Relaxed structures from a DFT study of these cases:
- a regular As-As bond with added H and F near the interface of Al2O3 on As-terminated In0.5Ga0.5As(001)
- a regular As-As bond near the interface of Al2O3 on As-terminated In0.5Ga0.5As(001)

They can include metastable forms and reference structures, such as a clean host or a free molecule. Learned potentials proposed many of the starting structures, and made any amorphous part.

A periodic cell (Al58As56FGa24H5In24O81, charge -2), relaxed in r2SCAN:
249
Lattice="11.849 0 0 0 11.7451 0 -0.5169 -0.4714 31.2563" pbc="T T T"
As 0.918 0.734 0.239
As 7.96 2.133 0.15
As 4.179 4.759 0.203
H 5.278 5.8 0.35
As 8.139 7.772 0.274
As 10.699 4.899 0.411
As 0.723 6.559 0.478
As 9.638 9.735 0.615
As 3.484 9.379 0.65
In -0.002 2.801 1.544
In 5.826 8.766 1.546
In 5.781 2.992 1.625
Ga 2.683 11.51 1.595
Ga 8.559 0.067 1.683
Ga 2.672 5.772 1.888
Ga 9.052 5.983 1.872
In 11.745 8.663 1.862
As 4.168 1.357 2.975
As 10.12 1.433 3.079
As 7.436 4.451 3.095
As 4.241 7.235 3.18
As 7.311 10.229 3.178
As 1.477 4.157 3.277
As 1.441 10.178 3.301
As 10.2 7.34 3.503
In 11.637 -0.066 4.649
In 5.72 -0.021 4.61
Ga 2.919 2.771 4.649
Ga 8.745 2.876 4.56
In 5.785 5.764 4.681
Ga 2.869 8.692 4.665
Ga 8.717 8.808 4.748
In -0.061 5.693 4.759
As 1.494 1.342 6.098
As 7.387 1.409 6.063
As 4.243 4.242 6.145
As 10.094 4.27 6.133
As 7.369 7.27 6.141
As 4.199 10.208 6.115
As 1.527 7.231 6.151
As 10.109 10.228 6.187
Ga 2.839 -0.104 7.605
Ga 8.742 -0.04 7.584
In -0.091 2.83 7.577
In 5.842 2.821 7.643
Ga 2.879 5.752 7.583
Ga 8.761 5.793 7.591
In -0.102 8.709 7.608
In 5.801 8.757 7.609
As 10.147 1.374 9.033
As 1.494 4.321 9.038
As 4.232 7.228 9.029
As 4.222 1.349 9.085
As 7.419 4.333 9.083
As 10.137 7.239 9.071
As 1.502 10.175 9.079
As 7.413 10.223 9.055
In -0.108 -0.082 10.529
Ga 8.818 2.848 10.507
Ga 2.865 2.871 10.513
Ga 2.888 8.673 10.517
Ga 8.775 8.748 10.531
In 5.838 -0.098 10.587
In -0.111 5.755 10.551
In 5.806 5.804 10.56
As 1.47 1.444 11.953
As 7.474 1.407 11.988
As 10.173 4.245 12.012
As 4.225 4.312 12.017
As 1.526 7.212 11.974
As 7.408 7.277 11.999
As 4.285 10.089 11.988
As 10.166 10.193 11.992
Ga 2.89 -0.085 13.269
Ga 8.767 5.744 13.397
In -0.061 8.695 13.425
Ga 8.846 -0.036 13.484
In 5.904 2.889 13.478
Ga 2.842 5.756 13.517
In -0.079 2.837 13.594
In 5.87 8.689 13.624
As 4.218 1.358 14.718
As 1.46 10.351 14.73
As 10.173 7.158 14.786
As 7.566 10.24 14.945
As 7.405 4.426 14.985
As 4.161 7.202 15.013
As 10.187 1.38 15.103
As 1.485 4.328 15.088
In 5.777 -0.063 16.238
Ga 2.848 8.978 16.193
Ga 9.017 8.697 16.329
Ga 2.89 2.662 16.365
Ga 8.791 2.982 16.458
In -0.241 5.787 16.505
In -0.02 -0.16 16.581
In 5.76 5.798 16.639
H 5.501 8.875 17.408
As 0.874 8.003 17.451
As 2.143 0.759 17.721
As 7.603 7.295 17.712
As 4.498 9.989 17.677
H 8.476 0.402 17.752
As 7.367 1.442 17.752
As 4.613 3.628 17.75
As 10.809 9.511 17.912
As 10.083 4.456 18.213
H 1.304 7.775 18.885
Al 3.031 3.89 19.473
Al 8.524 5.813 19.741
Al -0.157 3.637 19.837
O 1.402 4.571 19.771
O 9.497 11.357 19.798
O -0.049 1.846 19.911
O 6.745 5.829 19.923
Al 6.826 7.837 19.981
Al 1.56 0.998 20.056
O 6.672 9.637 20.128
Al 7.41 1.746 20.216
O 4.391 0.277 20.329
F 3.688 9.152 20.255
Al 10.298 0.997 20.383
O 9.101 2.335 20.44
Al 4.98 10.409 20.388
O 8.619 7.497 20.578
Al 8.076 10.671 20.562
O 2.738 2.436 20.7
O 3.77 5.076 20.66
O 6.02 2.762 20.754
Al 4.482 1.846 20.876
Al 5.391 5.726 20.989
O 7.192 0.29 21.105
Al 2.05 5.725 21.093
O 1.075 -0.208 21.213
O 5.403 7.477 21.202
O 8.774 4.924 21.433
O 2.5 7.354 21.517
O 11.169 3.709 21.588
O 0.265 6.284 21.63
Al 9.683 8.252 21.803
Al 3.967 8.361 21.934
O 11.42 8.821 21.873
Al 9.32 3.299 21.951
O 8.955 9.874 21.953
O 10.423 0.821 22.203
O 4.698 10.032 22.155
Al 0.591 10.322 22.311
Al 0.96 7.757 22.406
Al 6.16 3.278 22.52
O 6.242 5.083 22.467
O 4.386 2.593 22.571
O 1.896 4.663 22.55
O 7.796 2.539 22.662
Al 0.107 4.894 22.652
Al 2.672 3.119 22.755
Al 7.967 5.768 22.764
O 1.867 9.345 22.987
Al 9.714 11.079 22.974
O 9.114 7.121 23.091
Al 11.373 1.885 23.291
O 1.234 2.279 23.311
Al 4.826 10.977 23.61
O 10.082 3.029 23.659
O 3.982 7.709 23.718
O 11.302 10.739 23.713
O 5.901 0.757 23.815
Al 7.522 1.384 23.981
O 8.497 -0.103 24.072
O 1.107 7.321 24.135
O 3.541 0.501 24.152
O 8.311 4.812 24.269
O 11.414 5.14 24.338
O 6.067 3.213 24.364
O 6.115 9.981 24.427
Al 4.621 1.946 24.459
O 6.923 6.779 24.542
Al 2.516 8.566 24.541
O 3.132 3.238 24.635
Al 5.193 7.15 24.845
Al 8.646 7.454 24.801
Al 9.898 4.327 24.909
O 8.931 9.132 24.885
O 3.714 9.948 24.876
O -0.155 1.38 24.994
Al 6.609 4.843 24.996
Al 7.725 10.305 25.024
Al 1.464 2.316 25.219
Al -0.231 -0.334 25.32
O 4.911 5.445 25.285
Al 0.723 6.099 25.346
Al 2.966 -0.333 25.662
O 7.925 1.688 25.74
Al 3.469 4.557 25.813
O 1.26 10.7 25.877
O 2.361 5.858 25.972
O 9.554 6.641 26.041
Al 5.267 9.844 26.016
O 2.393 1.241 26.309
O 4.902 1.992 26.279
O 0.924 3.595 26.264
O 2.171 8.408 26.315
O 9.836 3.451 26.436
O 5.211 8.088 26.36
O 10.27 -0.019 26.465
Al 9.546 1.652 26.539
Al 6.555 2.447 26.594
O 6.818 4.213 26.656
O 7.02 10.266 26.655
O 4.346 11.099 26.907
O 0.243 6.676 26.972
Al 10.505 7.481 27.265
O 11.087 9.18 27.266
Al 1.072 9.515 27.315
Al 3.473 1.99 27.528
O 3.412 3.81 27.47
Al 2.098 6.964 27.479
Al 1.075 3.607 27.993
Al 10.576 10.769 27.958
Al 5.151 7.609 28.077
O 9.372 1.904 28.326
O 6.884 2.035 28.279
Al 9.654 3.694 28.255
Al 6.728 4.864 28.281
O 3.783 6.508 28.262
Al 7.649 9.992 28.277
O 8.397 8.433 28.353
O 0.419 11.072 28.368
O 6.55 6.592 28.464
O 1.809 2.08 28.642
O 11.311 4.074 28.686
O 1.648 5.242 28.734
O 1.74 8.435 28.663
O 9.014 11.09 28.71
Al 4.723 11.212 28.659
O 8.422 4.885 28.767
O 4.674 9.148 28.826
O 4.434 1.323 28.907
O 10.297 6.731 28.887
Al 3.575 4.864 28.963
O 6.518 11.172 29.046
Al 7.974 0.818 29.1
O 5.399 4.088 29.146
Al 8.408 6.835 29.114
O 2.941 11.031 29.209
Al 1.502 0.418 29.335
Al -0.116 5.703 29.333
Al 5.696 2.352 29.581
Al 3.017 9.27 29.585
H 9.547 9.425 30.437

A periodic cell (Al58As56FGa24H5In24O81, charge -2), relaxed in r2SCAN:
249
Lattice="11.849 0 0 0 11.7451 0 -0.5169 -0.4714 31.2563" pbc="T T T"
As 0.917 0.725 0.23
As 7.969 2.139 0.161
As 4.173 4.738 0.196
As 8.129 7.753 0.27
As 10.664 4.854 0.401
H 5.272 5.774 0.379
As 0.689 6.517 0.476
As 3.472 9.359 0.643
As 9.624 9.715 0.623
In 11.822 2.771 1.549
In 5.808 8.739 1.548
In 5.762 2.961 1.627
Ga 2.663 11.482 1.598
Ga 8.544 0.045 1.684
Ga 2.647 5.736 1.877
Ga 9.029 5.948 1.868
In 11.72 8.621 1.867
As 4.145 1.326 2.979
As 10.099 1.401 3.087
As 7.408 4.422 3.103
As 4.211 7.201 3.173
As 7.29 10.203 3.177
As 1.453 4.126 3.275
As 1.415 10.143 3.3
As 10.169 7.304 3.508
In 5.69 -0.062 4.613
Ga 8.715 2.839 4.563
Ga 2.886 2.734 4.651
In 5.743 5.728 4.682
Ga 2.838 8.649 4.664
In 11.605 11.635 4.652
In 11.756 5.652 4.759
Ga 8.68 8.772 4.751
As 1.459 1.302 6.101
As 7.356 1.368 6.066
As 10.062 4.229 6.136
As 7.321 7.238 6.144
As 4.17 10.161 6.115
As 4.205 4.204 6.151
As 1.493 7.188 6.153
As 10.071 10.189 6.192
Ga 8.704 -0.082 7.595
In 5.804 2.776 7.641
In 11.718 2.781 7.585
Ga 2.834 5.703 7.592
Ga 8.715 5.752 7.579
In 5.754 8.713 7.633
In 11.705 8.66 7.605
Ga 2.804 11.589 7.598
As 4.175 7.179 9.05
As 4.187 1.294 9.076
As 10.104 1.332 9.051
As 1.452 4.268 9.053
As 7.377 4.295 9.076
As 10.089 7.189 9.059
As 1.462 10.126 9.071
As 7.375 10.181 9.074
In -0.142 -0.14 10.526
Ga 2.829 2.798 10.511
Ga 8.769 2.822 10.512
In 11.669 5.698 10.546
Ga 2.811 8.616 10.534
Ga 8.736 8.687 10.535
In 5.8 -0.13 10.602
In 5.756 5.747 10.564
As 1.428 1.382 11.959
As 7.421 1.403 12.002
As 4.185 4.234 12.014
As 10.119 4.203 12.041
As 1.413 7.162 11.992
As 7.364 7.214 12.001
As 4.232 10.04 11.973
As 10.142 10.126 11.989
Ga 2.839 -0.157 13.274
Ga 8.837 -0.06 13.426
Ga 8.706 5.696 13.436
In 5.864 2.87 13.548
Ga 2.737 5.65 13.46
In -0.162 8.623 13.515
In -0.117 2.78 13.601
In 5.814 8.64 13.598
As 4.173 1.284 14.727
As 1.471 10.237 14.763
As 7.524 10.242 14.845
As 4.087 7.08 14.896
As 10.018 7.118 14.905
As 10.18 1.275 15.084
As 1.434 4.262 15.103
As 7.401 4.38 15.089
In 5.744 -0.142 16.223
Ga 2.895 8.832 16.193
Ga 2.834 2.554 16.382
Ga 8.825 8.736 16.391
Ga 8.817 2.837 16.49
In 11.527 5.698 16.537
In 5.618 5.752 16.608
In -0.026 11.482 16.59
As 0.819 7.928 17.453
As 6.627 8.029 17.562
As 4.741 9.68 17.62
As 2.182 0.592 17.734
As 4.592 3.547 17.729
H 8.43 0.266 17.776
As 7.346 1.331 17.775
As 10.73 9.451 17.936
As 10.085 4.26 18.185
H 8.847 6.788 18.385
H 1.21 7.699 18.9
Al 3.052 3.891 19.463
Al 8.593 5.889 19.721
Al -0.119 3.609 19.822
O 1.425 4.571 19.756
O 6.792 5.923 19.811
O 9.532 11.361 19.822
O 0.002 1.823 19.92
Al 6.819 7.889 20.021
Al 1.595 0.966 20.053
Al 7.45 1.754 20.232
O 6.708 9.698 20.222
O 4.507 0.298 20.274
F 3.683 9.229 20.263
Al 10.333 1.005 20.395
O 9.141 2.346 20.443
Al 5.021 10.419 20.423
O 3.807 5.1 20.608
Al 8.117 10.71 20.628
O 2.774 2.423 20.659
O 6.061 2.79 20.732
O 8.535 7.569 20.679
Al 4.525 1.866 20.841
Al 5.441 5.755 20.904
Al 2.08 5.743 21.065
O 1.126 -0.211 21.24
O 7.285 0.346 21.206
O 5.393 7.499 21.185
O 8.836 4.976 21.4
O 2.52 7.372 21.5
O 11.213 3.709 21.579
O 0.295 6.294 21.615
Al 9.692 8.292 21.838
Al 9.354 3.339 21.935
Al 3.968 8.387 21.936
O 11.443 8.833 21.888
O 8.997 9.915 22.006
O 10.47 0.842 22.215
O 4.708 10.058 22.175
Al 0.619 10.327 22.33
O 6.296 5.126 22.386
Al 0.983 7.763 22.404
O 4.415 2.613 22.541
Al 6.189 3.326 22.495
O 1.94 4.682 22.523
Al 0.147 4.905 22.639
O 7.827 2.598 22.659
Al 8.011 5.816 22.73
Al 2.712 3.143 22.76
O 1.902 9.348 22.987
Al 9.761 11.12 23.005
O 9.18 7.136 23.119
Al 11.406 1.929 23.284
O 1.27 2.311 23.311
O 10.109 3.064 23.649
Al 4.857 11.009 23.621
O 4.005 7.733 23.718
O 11.343 10.755 23.735
O 5.936 0.793 23.817
Al 7.561 1.411 23.956
O 8.539 -0.071 24.099
O 1.138 7.329 24.133
O 3.578 0.535 24.155
O 8.337 4.851 24.248
O 6.072 3.275 24.332
O -0.396 5.153 24.328
O 6.146 10.016 24.434
Al 4.661 1.984 24.45
O 6.949 6.811 24.532
Al 2.545 8.583 24.542
O 3.169 3.272 24.628
Al 5.221 7.184 24.843
Al 8.674 7.469 24.811
Al 9.921 4.362 24.899
O 8.95 9.148 24.915
O 3.74 9.976 24.881
O -0.127 1.417 24.989
Al 6.642 4.877 24.991
Al 7.756 10.332 25.037
Al 1.494 2.35 25.216
Al -0.194 -0.294 25.33
O 4.946 5.482 25.291
Al 0.755 6.107 25.346
Al 2.997 -0.302 25.663
O 7.952 1.733 25.725
Al 3.508 4.587 25.812
O 1.295 10.734 25.886
O 2.396 5.884 25.974
O 9.581 6.65 26.047
Al 5.293 9.876 26.022
O 2.424 1.276 26.304
O 4.937 2.027 26.271
O 0.959 3.63 26.262
O 2.191 8.433 26.313
O 9.866 3.484 26.428
O 5.237 8.12 26.359
O 10.304 0.016 26.47
Al 9.572 1.686 26.531
Al 6.588 2.471 26.599
O 6.849 4.238 26.649
O 7.042 10.3 26.665
O 4.37 11.132 26.912
O 0.271 6.691 26.975
Al 10.535 7.503 27.261
O 11.113 9.204 27.266
Al 1.099 9.541 27.314
Al 3.506 2.017 27.523
O 3.443 3.836 27.469
Al 2.13 6.989 27.477
Al 1.105 3.631 27.992
Al 10.602 10.795 27.959
Al 5.179 7.636 28.075
Al 9.683 3.724 28.25
O 9.395 1.935 28.319
O 6.911 2.063 28.283
Al 6.754 4.889 28.274
O 3.812 6.534 28.264
Al 7.672 10.021 28.286
O 8.415 8.462 28.365
O 0.448 11.095 28.367
O 6.577 6.617 28.45
O 1.834 2.103 28.642
O 11.34 4.103 28.681
O 1.679 5.269 28.732
O 1.767 8.46 28.659
O 9.041 11.117 28.713
Al 4.748 11.239 28.664
O 8.448 4.914 28.757
O 4.699 9.174 28.827
O 4.46 1.352 28.904
O 10.322 6.76 28.884
Al 3.605 4.888 28.962
Al 8.003 0.847 29.104
O 5.428 4.118 29.147
Al 8.43 6.858 29.11
O 6.542 11.2 29.054
O 2.97 11.056 29.222
Al 1.526 0.44 29.339
Al -0.083 5.736 29.311
Al 5.72 2.38 29.586
Al 3.042 9.292 29.588
H 9.537 9.413 30.447

A periodic cell (Al58As56FGa24H5In24O81, charge +1, net moment 1 μB), relaxed in r2SCAN:
249
Lattice="11.849 0 0 0 11.7451 0 -0.5169 -0.4714 31.2563" pbc="T T T"
As 0.874 0.721 0.22
As 7.987 2.144 0.192
As 4.155 4.739 0.208
As 8.147 7.739 0.275
As 10.649 4.879 0.408
H 5.24 5.787 0.399
As 0.675 6.539 0.491
As 9.6 9.729 0.627
As 3.923 9.887 0.655
In 11.796 2.79 1.535
In 5.758 2.983 1.617
Ga 8.54 0.066 1.696
In 5.963 8.666 1.672
Ga 2.592 11.675 1.717
Ga 2.598 5.712 1.863
Ga 9.025 5.96 1.888
In 11.672 8.635 1.87
As 4.142 1.411 3.024
As 10.08 1.439 3.078
As 7.387 4.454 3.079
As 4.118 7.265 3.1
As 7.319 10.254 3.234
As 1.412 4.139 3.278
As 1.399 10.154 3.258
As 10.147 7.329 3.519
In 5.654 -0.035 4.625
Ga 8.686 2.877 4.551
In 5.721 5.795 4.615
In 11.59 11.672 4.62
Ga 2.861 2.797 4.674
Ga 2.802 8.707 4.663
In 11.726 5.675 4.757
Ga 8.687 8.81 4.775
As 7.32 1.415 6.037
As 1.431 1.335 6.074
As 4.183 4.295 6.11
As 10.019 4.266 6.119
As 1.456 7.234 6.12
As 7.284 7.279 6.108
As 4.116 10.209 6.107
As 10.071 10.239 6.18
In 11.674 2.805 7.543
Ga 2.747 -0.105 7.595
Ga 8.665 -0.039 7.551
In 5.766 2.837 7.594
Ga 2.798 5.765 7.553
Ga 8.663 5.786 7.552
In 5.707 8.745 7.583
In 11.674 8.698 7.588
As 4.135 1.372 9.035
As 10.054 1.369 9.001
As 1.403 4.319 8.977
As 4.132 7.229 9.003
As 10.029 7.24 9.02
As 7.31 10.229 9
As 7.328 4.333 9.05
As 1.402 10.172 9.061
In 5.738 -0.088 10.526
In 11.614 -0.106 10.496
Ga 8.722 2.841 10.457
Ga 2.768 2.883 10.453
In 11.615 5.725 10.467
In 5.697 5.791 10.509
Ga 2.769 8.658 10.476
Ga 8.643 8.739 10.462
As 7.361 1.422 11.939
As 1.356 1.453 11.865
As 1.375 7.182 11.904
As 7.295 7.259 11.946
As 4.169 10.094 11.909
As 9.985 10.194 11.938
As 10.064 4.236 11.967
As 4.111 4.321 11.979
Ga 2.756 -0.083 13.154
Ga 8.636 5.712 13.332
In 11.562 8.622 13.3
Ga 8.689 -0.027 13.442
In 5.809 2.915 13.423
Ga 2.691 5.748 13.443
In -0.179 2.821 13.517
In 5.736 8.684 13.517
As 1.259 10.302 14.504
As 4.165 1.294 14.589
As 10.015 7.097 14.759
As 3.991 7.238 14.914
As 7.388 10.234 14.895
As 10.085 1.376 15.041
As 1.397 4.264 15.044
As 7.319 4.411 14.978
Ga 2.659 9.037 16.009
Ga 2.895 2.589 16.21
Ga 8.867 8.699 16.223
In 5.565 -0.151 16.256
Ga 8.682 2.915 16.443
In 11.542 5.766 16.428
In -0.198 11.434 16.376
In 5.51 5.727 16.468
H 5.93 8.848 17.214
As 0.74 7.999 17.335
As 6.908 7.726 17.484
As 2.006 0.62 17.6
As 4.591 3.551 17.644
H 8.394 0.277 17.683
As 7.286 1.324 17.706
As 3.632 10.518 17.685
As 10.644 9.46 17.824
As 10.055 4.442 18.164
H 1.195 7.803 18.766
Al 3.104 3.916 19.422
O 0.043 1.935 19.727
O 1.5 4.648 19.726
Al -0.069 3.726 19.814
O 6.929 5.741 19.8
Al 8.684 5.526 19.919
Al 6.99 7.728 19.944
O 9.673 11.359 19.862
Al 1.594 1.007 19.992
O 6.971 9.51 20.125
Al 7.421 1.633 20.151
F 4.348 9.205 20.155
O 9.078 2.277 20.34
O 4.478 0.22 20.379
Al 10.433 1.051 20.364
O 2.812 2.385 20.434
O 8.835 7.31 20.37
O 3.898 5.089 20.583
Al 5.514 10.595 20.648
Al 8.315 10.588 20.567
O 6.067 2.655 20.764
O 7.099 0.069 20.926
Al 4.472 1.816 20.872
Al 5.565 5.627 20.909
Al 2.196 5.805 21.042
O 1 -0.133 21.171
O 5.65 7.36 21.22
O 2.672 7.475 21.409
O 11.294 3.789 21.544
O 8.89 4.735 21.518
O 0.412 6.364 21.585
Al 9.836 8.082 21.634
Al 4.241 8.362 21.834
O -0.357 8.819 21.84
O 9.045 9.669 21.933
Al 9.488 3.021 21.979
O 10.507 1.238 22.122
O 4.921 10.023 22.25
Al 1.122 7.845 22.346
Al 0.56 10.38 22.279
O 6.368 4.982 22.399
O 4.377 2.614 22.548
Al 6.245 3.182 22.517
O 2.028 4.768 22.529
Al 0.208 4.968 22.616
O 7.882 2.415 22.676
Al 8.062 5.626 22.785
Al 2.778 3.278 22.958
O 9.172 7.054 22.995
O 1.872 9.453 22.984
Al -0.363 1.951 23.345
O 1.336 2.403 23.385
Al 9.594 10.335 23.437
O 10.199 3.097 23.725
O 4.078 7.76 23.669
O 11.278 10.761 23.715
Al 4.868 10.99 23.693
O 5.962 0.767 23.796
Al 7.616 1.304 24.003
O 8.514 -0.21 24.098
O 1.242 7.357 24.07
O 3.609 0.525 24.209
O -0.35 5.221 24.317
O 6.114 3.218 24.352
O 8.377 4.827 24.357
Al 4.703 1.954 24.501
O 6.978 6.809 24.502
Al 2.585 8.613 24.506
O 6.138 10.014 24.55
O 3.244 3.282 24.725
Al 8.685 7.422 24.701
O 8.956 9.177 24.685
Al 5.25 7.167 24.819
Al 10.006 4.359 24.941
O 3.75 9.97 24.91
O -0.042 1.384 25.013
Al 6.662 4.823 25.031
Al 7.706 10.325 25.169
Al -0.173 -0.306 25.323
Al 1.53 2.336 25.285
O 4.988 5.468 25.294
Al 0.812 6.18 25.305
Al 3.01 -0.312 25.706
O 7.982 1.648 25.76
Al 3.561 4.606 25.885
O 1.306 10.719 25.881
O 2.422 5.877 25.976
O 9.594 6.771 26.007
Al 5.259 9.812 26.1
O 4.978 1.975 26.313
O 0.967 3.603 26.311
O 2.216 8.423 26.309
O 2.459 1.258 26.36
O 5.231 8.058 26.364
O 10.311 -0.008 26.459
O 9.89 3.474 26.471
Al 9.602 1.675 26.567
Al 6.625 2.421 26.637
O 6.856 4.187 26.684
O 7.075 10.16 26.771
O 0.293 6.719 26.927
O 4.387 11.101 26.96
Al 10.565 7.504 27.271
O 11.12 9.211 27.252
Al 1.112 9.522 27.303
O 3.487 3.826 27.511
Al 2.137 6.965 27.481
Al 3.538 2.008 27.572
Al 1.115 3.613 28.033
Al 10.627 10.795 27.973
Al 5.201 7.585 28.082
O 6.944 2.029 28.32
Al 9.71 3.696 28.296
Al 6.773 4.854 28.305
O 3.822 6.507 28.285
O 9.432 1.906 28.352
O 6.61 6.588 28.45
O 8.477 8.432 28.429
Al 7.704 9.973 28.404
O 0.475 11.085 28.368
O 1.872 2.098 28.684
O 11.362 4.063 28.74
O 1.678 5.273 28.735
O 1.772 8.437 28.675
O 9.069 11.101 28.743
Al 4.775 11.237 28.711
O 8.469 4.887 28.778
O 4.712 9.123 28.833
O 4.491 1.333 28.948
O 10.355 6.714 28.868
Al 3.62 4.872 29.003
Al 8.041 0.83 29.148
Al 8.463 6.812 29.118
O 6.563 11.169 29.113
O 5.455 4.097 29.195
O 2.986 11.034 29.244
Al 1.542 0.431 29.355
Al -0.071 5.7 29.358
Al 5.754 2.362 29.624
Al 3.056 9.265 29.557
H 9.527 9.411 30.455
